Simulation summary

When NiRhTi2 [No. 123] is calculated with PET-OMat-S (machine-learned potential), the Hill-averaged shear modulus G_H is 40.72 GPa, the VRH Young's modulus is 113.1 GPa, the second-order elastic constant C11 is 211.7 GPa, the second-order elastic constant C12 is 140.8 GPa, the second-order elastic constant C13 is 153.0 GPa and the second-order elastic constant C33 is 207.4 GPa. When Ba2AuO2Cl [R-3m] is calculated with PBEsol, the Hill-averaged shear modulus G_H is 14.15 GPa, the VRH Young's modulus is 38.58 GPa, the second-order elastic constant C11 is 73.90 GPa, the second-order elastic constant C12 is 43.00 GPa and the second-order elastic constant C13 is 32.37 GPa. When Ga3Al3P2Bi4 [No. 156] is calculated with PET-MAD-S 1.6 (machine-learned potential), the Hill-averaged shear modulus G_H is 27.35 GPa, the VRH Young's modulus is 69.48 GPa, the second-order elastic constant C11 is 86.89 GPa, the second-order elastic constant C12 is 34.10 GPa, the second-order elastic constant C13 is 25.63 GPa and the second-order elastic constant C33 is 110.3 GPa. We ran PBEsol on Ca4In [I4/m] and found that its Hill-averaged shear modulus G_H is 8.82 GPa, its VRH Young's modulus is 23.43 GPa, its second-order elastic constant C11 is 31.95 GPa, its second-order elastic constant C12 is 16.58 GPa, its second-order elastic constant C13 is 16.99 GPa and its second-order elastic constant C33 is 41.46 GPa. When Al6WO12 [R-3] is calculated with SevenNet-0 (machine-learned potential), the Hill-averaged shear modulus G_H is 101.4 GPa, the VRH Young's modulus is 261.4 GPa, the second-order elastic constant C11 is 341.9 GPa, the second-order elastic constant C12 is 128.8 GPa, the second-order elastic constant C13 is 152.6 GPa and the second-order elastic constant C33 is 312.3 GPa. When VCuAu2Te4 [No. 111] is calculated with PBEsol, the Hill-averaged shear modulus G_H is 16.26 GPa, the VRH Young's modulus is 41.54 GPa, the second-order elastic constant C11 is 54.55 GPa, the second-order elastic constant C12 is 19.51 GPa, the second-order elastic constant C13 is 19.85 GPa and the second-order elastic constant C33 is 52.65 GPa. We ran PBEsol on CuAgCdSiSe2Te2 [P1] and found that its Hill-averaged shear modulus G_H is 19.16 GPa, its VRH Young's modulus is 51.62 GPa, its highest Γ-point phonon frequency of the simulation cell is 377.4 cm⁻¹, its energy relative to the composition-weighted average of Cu2CdSiSe2Te2 and Ag2CdSiSe2Te2 in their C2 forms is 0.222 meV/atom, its polycrystalline Poisson's ratio ν (Hill average) is 0.347 and its longitudinal acoustic velocity (polycrystalline average) is 3.754 km s⁻¹. When ZnLiNO4 [No. 82] is calculated with PBEsol, the Hill-averaged shear modulus G_H is 33.03 GPa, the VRH Young's modulus is 87.55 GPa, the second-order elastic constant C11 is 135.4 GPa, the second-order elastic constant C12 is 54.99 GPa and the second-order elastic constant C13 is 68.04 GPa. When MnMg4Se2Te3 [No. 44] is calculated with PET-OMat-S (machine-learned potential) (remark: not the ground state), the Hill-averaged shear modulus G_H is 13.65 GPa, the VRH Young's modulus is 36.71 GPa, the polycrystalline Poisson's ratio ν (Hill average) is 0.344, the longitudinal acoustic velocity (polycrystalline average) is 3.924 km s⁻¹, the polycrystalline transverse sound velocity is 1.913 km s⁻¹ and the θ_D^el is 204.0 K. When TlHf2N [No. 194] is calculated with PET-OMat-S (machine-learned potential), the Hill-averaged shear modulus G_H is 67.15 GPa, the VRH Young's modulus is 173.0 GPa, the second-order elastic constant C11 is 227.0 GPa, the second-order elastic constant C12 is 76.87 GPa, the second-order elastic constant C13 is 105.1 GPa and the second-order elastic constant C33 is 198.7 GPa. When In3AlCa2O8 [No. 6] is calculated with HSE06, the Hill-averaged shear modulus G_H is 42.96 GPa, the VRH Young's modulus is 115.9 GPa, the highest Γ-point phonon frequency of the simulation cell is 681.9 cm⁻¹, the polycrystalline Poisson's ratio ν (Hill average) is 0.349, the longitudinal acoustic velocity (polycrystalline average) is 5.920 km s⁻¹ and the polycrystalline transverse sound velocity is 2.853 km s⁻¹. We ran PET-MAD-S 1.6 (machine-learned potential) on SnPtTi6 [No. 200] and found that its Hill-averaged shear modulus G_H is 50.53 GPa, its VRH Young's modulus is 133.4 GPa, its second-order elastic constant C11 is 208.9 GPa, its second-order elastic constant C12 is 81.20 GPa, its second-order elastic constant C44 is 43.18 GPa and its polycrystalline Poisson's ratio ν (Hill average) is 0.320. When Zn5Mg3S7Se [No. 156] is calculated with PET-MAD-S 1.6 (machine-learned potential), the Hill-averaged shear modulus G_H is 27.04 GPa, the VRH Young's modulus is 71.38 GPa, the second-order elastic constant C11 is 105.1 GPa, the second-order elastic constant C12 is 50.82 GPa, the second-order elastic constant C13 is 40.23 GPa and the second-order elastic constant C33 is 122.1 GPa. We ran PET-OMAD-S+D3(BJ) (machine-learned potential) on Ga8PAs5Sb2 [R3m] and found that its Hill-averaged shear modulus G_H is 35.86 GPa, its VRH Young's modulus is 91.14 GPa, its second-order elastic constant C11 is 119.6 GPa, its second-order elastic constant C12 is 41.53 GPa, its second-order elastic constant C13 is 35.08 GPa and its second-order elastic constant C33 is 134.3 GPa. When Cu2CaSiS2Se2 [No. 42] is calculated with PET-OMAD-S (machine-learned potential), the Hill-averaged shear modulus G_H is 19.74 GPa, the VRH Young's modulus is 53.54 GPa, the polycrystalline Poisson's ratio ν (Hill average) is 0.356, the longitudinal acoustic velocity (polycrystalline average) is 4.572 km s⁻¹, the polycrystalline transverse sound velocity is 2.161 km s⁻¹ and the θ_D^el is 264.6 K. When GaInAu2Te4 [No. 121] is calculated with PBEsol, the Hill-averaged shear modulus G_H is 16.26 GPa, the VRH Young's modulus is 44.20 GPa, the second-order elastic constant C11 is 65.52 GPa, the second-order elastic constant C12 is 45.27 GPa, the second-order elastic constant C13 is 45.98 GPa and the second-order elastic constant C33 is 64.17 GPa. When Hg6S5Se [P31m] is calculated with PBEsol, the Hill-averaged shear modulus G_H is 15.26 GPa, the VRH Young's modulus is 42.10 GPa, the second-order elastic constant C11 is 79.98 GPa, the second-order elastic constant C12 is 51.27 GPa, the second-order elastic constant C13 is 42.61 GPa and the second-order elastic constant C33 is 91.00 GPa. When TaSi3C4 [No. 156] is calculated with MACE-MPA-0 (machine-learned potential), the Hill-averaged shear modulus G_H is 105.0 GPa, the VRH Young's modulus is 267.9 GPa, the second-order elastic constant C11 is 359.2 GPa, the second-order elastic constant C12 is 121.1 GPa, the second-order elastic constant C13 is 103.8 GPa and the second-order elastic constant C33 is 417.9 GPa. When Ga4InAs4Sb [No. 8] is calculated with PET-OMAD-S (machine-learned potential), the Hill-averaged shear modulus G_H is 31.66 GPa, the VRH Young's modulus is 80.24 GPa, the polycrystalline Poisson's ratio ν (Hill average) is 0.267, the empirical-model Hv is 4.781 GPa, the longitudinal acoustic velocity (polycrystalline average) is 4.277 km s⁻¹ and the polycrystalline transverse sound velocity is 2.411 km s⁻¹. When BaSrZr2O6 [R3] is calculated with MACE-MPA-0 (machine-learned potential), the Hill-averaged shear modulus G_H is 44.56 GPa, the VRH Young's modulus is 117.0 GPa, the highest Γ-point phonon frequency of the simulation cell is 617.2 cm⁻¹, the energy relative to the composition-weighted average of SrZrO3 and BaZrO3 in their R-3 forms is 1.664 meV/atom, the polycrystalline Poisson's ratio ν (Hill average) is 0.313 and the longitudinal acoustic velocity (polycrystalline average) is 5.632 km s⁻¹. We ran PET-OMAD-S (machine-learned potential) on TaTiN2 [P321] and found that its Hill-averaged shear modulus G_H is 157.3 GPa, its VRH Young's modulus is 395.0 GPa, its second-order elastic constant C11 is 445.4 GPa, its second-order elastic constant C12 is 199.1 GPa, its second-order elastic constant C13 is 136.7 GPa and its second-order elastic constant C33 is 588.9 GPa. We ran PET-OMAD-S (machine-learned potential) on AuPdPtLa [No. 47] and found that its Hill-averaged shear modulus G_H is 25.39 GPa, its VRH Young's modulus is 71.26 GPa, its polycrystalline Poisson's ratio ν (Hill average) is 0.403, its longitudinal acoustic velocity (polycrystalline average) is 3.364 km s⁻¹, its polycrystalline transverse sound velocity is 1.355 km s⁻¹ and its θ_D^el is 170.8 K. When TaCsOBr2Cl2 [No. 5] is calculated with PBEsol, the Hill-averaged shear modulus G_H is 9.68 GPa, the VRH Young's modulus is 23.48 GPa, the highest Γ-point phonon frequency of the simulation cell is 568.1 cm⁻¹, the energy relative to the composition-weighted average of CsTaOCl4 and CsTaOBr4 in their C2 forms is -3.445 meV/atom, the polycrystalline Poisson's ratio ν (Hill average) is 0.213 and the longitudinal acoustic velocity (polycrystalline average) is 2.350 km s⁻¹. When AlGa4PN3Sb [No. 8] is calculated with PET-MAD-S 1.6 (machine-learned potential), the Hill-averaged shear modulus G_H is 60.91 GPa, the VRH Young's modulus is 155.2 GPa, the highest Γ-point phonon frequency of the simulation cell is 633.1 cm⁻¹, the polycrystalline Poisson's ratio ν (Hill average) is 0.274, the longitudinal acoustic velocity (polycrystalline average) is 6.008 km s⁻¹ and the polycrystalline transverse sound velocity is 3.354 km s⁻¹.